- Be1 Li1 P1 (P4/nmm): rSCAN calculated smallest direct gap 1.970 eV
- Co4 Mg1 Ni1 O8 (F-43m): BLYP net magnetic moment 0.1 μB per atom
- O5 Ti1 W1 (Pmn21): MACE-MPA-0 (machine-learned potential) shear modulus (Hill average) 59.47 GPa, Young's modulus (Hill average) 157.1 GPa, Poisson's ratio (Hill average) 0.321, longitudinal speed of sound in a polycrystal 6.469 km/s, transverse speed of sound in a polycrystal 3.321 km/s, elastic Debye temperature 462.6 K
- BiCl3 (P-31m): PBE+D3(BJ) hole mass (harmonic mean over directions) 1.321 m_e
- La4 O9 Y2 (C2/m), under 5 GPa: PBEsol mean electron effective mass 1.17 electron masses
- C2 Ge3 Si4 Sn1 (Cm), +2% axial strain in the [001] direction: PBE lattice constant a 12.41 Å, lattice constant b 3.577 Å, lattice constant c 9.152 Å, density 4.455 g/cm³, mean distance to the nearest neighbour 2.117 Å, shortest distance from Sn to its first shell of neighbours 2.251 Å
- Ge1 Mg2 O6 Sn1 (R3), (11-20) biaxial strain, ε_∥ = +2%, ε_⊥ = 0: SCAN calculated smallest direct gap 2.551 eV
- Ge2 Hf1 O6 Ti1 (I4mm): HSE03 calculated band gap 2.3 eV
- Al1 Ga1 In2 N4 (P3m1), (11-20)-plane biaxial strain: +1.5%: PBE mean electron effective mass 0.07 electron masses
- Ga2 O5 Sn2 (P-3m1), lattice parameters set to Ge2Ga2O5 values: rev-vdW-DF2 mean distance to the nearest neighbour 2.157 Å, mean distance from the Sn site to its 6 nearest neighbours 2.453 Å
- δ-MoN (P63mc), -1% axial strain in the [1-100] direction: r²SCAN lattice constant a 5.713 Å, lattice constant c 5.641 Å, density 9.092 g/cm³, mean transverse strain 0.264 % [observed: unstrained MoN (hexagonal): density 9.18 g/cm³ (theoretical density); unstrained MoN (hexagonal, P63mc): a = 5.725, c = 5.608 Å (superstructure cell with doubled axes)]
- Cl1 Pb1 Sb1 Sn1 (R3m): r²SCAN volume 31 Å³ per atom
- Mo1 S1 Se1 (P-6m2), under 3 GPa: LDA lowest optical phonon at the zone centre (negative if imaginary) 44.06 cm⁻¹
- Sb2 W3 Zr3 (R32): PET-MAD-S 1.6 (machine-learned potential) shear modulus (Hill average) 70.31 GPa, Young's modulus (Hill average) 182.6 GPa, elastic constant C11 245.0 GPa, elastic constant C12 107.8 GPa, elastic constant C13 106.3 GPa, elastic constant C33 227.0 GPa
- Ge1 O6 Si2 (C2): HSE06@PBE calculated smallest direct gap 6.668 eV
- As6 Nb5 (P63/mcm): PBEsol formation energy -0.4 eV per atom
- HfNiSi (F-43m), +1.5% biaxial strain in the (001) plane: r²SCAN calculated band gap 0.7 eV
- As1 B2 N1 (C2/m), (001)-plane biaxial strain: -3%: GFN1-xTB (tight binding) density of states within about 0.2 eV of the Fermi level 0.087 states/eV per atom, energy relative to the unstrained cell 17.51 meV/atom, mean in-plane stress, positive in tension -9.663 GPa
- ordered Ge0.2Si0.8C (P3m1): GFN1-xTB (tight binding) mean electron effective mass 0.54 electron masses
- Co2 Cu1 Ta1 (P4/mmm): EAM (force field) (remark: doubtful: it relaxed to a cell whose proportions differ from the given one's by over 8%; without LO-TO splitting) highest zone-center phonon frequency 248 cm⁻¹
- PbZrO3 (Amm2): r²SCAN mean electron effective mass 0.35 electron masses
- ordered ZnS0.6Se0.4 (R3m): PBEsol calculated band gap 1.2 eV
- Fe1 Na1 O6 Sn2 (C2/c): PBEsol (remark: not the ground state; doubtful) hole mass (harmonic mean over directions) 1.777 m_e
- ordered NaCl0.8Br0.2 (R-3m), (0001)-plane biaxial strain: +2.4%: PBEsol strain normal to the (0001) plane -2.153 %